GGA-PBEsol predicts that 2-atom Co cluster on Cl-covered Si(100)-(2×1), each dimer atom bearing one Cl (lowest energy found, reactions with the surface allowed) (remark: the same calculation in r2SCAN+rVV10 missed its lab check; an atom lies within the surface; the lowest form lies wholly beneath the top layer; it reacts with the surface, and a lower structure may well be missing) has an Eb/n relative to isolated adatoms (positive = attractive) of 0.06 eV, an energy per atom relative to the bulk metal of 0.68 eV and a cohesive energy per atom of the adsorbed cluster, including its bonding to the surface, vs. free atoms (positive = bound) of 5.14 eV. GGA-PBEsol gives a 4-atom Bi cluster on bare Ge(100), with buckled dimers (p(2×2)) (lowest form found, unreacted with the surface) (remark: the same calculation in r2SCAN+rVV10 missed its lab check; may include a change of the surface itself) an Eb/n relative to isolated adatoms (positive = attractive) of 0.58 eV and a reaction energy for cluster(N) → cluster(N−1) + isolated adatom, all adsorbed of 1.08 eV. r²SCAN+rVV10 predicts that a 4-atom Pd cluster on β-Si3N4(10-10) with 4.5 NH2 and 4.5 NH per nm² (lowest form found, unreacted with the surface) (remark: this method missed its lab check; may include a change of the surface itself) has an Eb/n relative to isolated adatoms (positive = attractive) of 0.81 eV and a reaction energy for cluster(N) → cluster(N−1) + isolated adatom, all adsorbed of 1.67 eV. r²SCAN+rVV10 gives a 2-atom Ta cluster on α-cristobalite SiO2(101) with 2.4 OSiMe3 and 2.4 OH per nm² (lowest form found, unreacted with the surface) (remark: this method missed its lab check; an atom lies within the surface; may include a change of the surface itself; rests on an intact structure that is metastable against reacting with the surface; the flat form isn't level) an Eb/n relative to isolated adatoms (positive = attractive) of 2.31 eV and a reaction energy for cluster(N) → cluster(N−1) + isolated adatom, all adsorbed of 4.62 eV. GGA-PBEsol predicts that Mn_4/ZnO(101̄0) (wurtzite, bare surface) (most stable structure located, not reacted with the substrate) (remark: the same calculation in r2SCAN+rVV10 missed its lab check; the intact adatom is only metastable; rests on an intact structure that is metastable against reacting with the surface) has an Eb/n relative to isolated adatoms (positive = attractive) of 0.24 eV and a reaction energy for cluster(N) → cluster(N−1) + isolated adatom, all adsorbed of 0.65 eV. RPBE predicts that a 5-atom Sn nanocluster on W(110) with O occupying threefold hollows in a (2×1) superstructure at 50% of a monolayer (most stable structure located, not reacted with the substrate) (remark: the same calculation in r2SCAN+rVV10 missed its lab check; the flat form isn't level) has an Eb/n relative to isolated adatoms (positive = attractive) of -0.11 eV, a cohesive energy per atom of the adsorbed cluster, including its bonding to the surface, vs. free atoms (positive = bound) of 2.71 eV and a fragmentation energy into adsorbed clusters of 3 and 2 atoms of -0.45 eV. RPBE gives Au_4 cluster on the clean RuO₂(110) surface (most stable structure located, not reacted with the substrate) (remark: the same calculation in r2SCAN+rVV10 missed its lab check; the slab's magnetism may be an artefact) an Eb/n relative to isolated adatoms (positive = attractive) of 0.66 eV, a reaction energy for cluster(N) → cluster(N−1) + isolated adatom, all adsorbed of 0.34 eV, an energy per atom relative to the bulk metal of 0.65 eV, a cohesive energy per atom of the adsorbed cluster, including its bonding to the surface, vs. free atoms (positive = bound) of 1.81 eV and a fragmentation energy into adsorbed clusters of 2 and 2 atoms of 0.29 eV.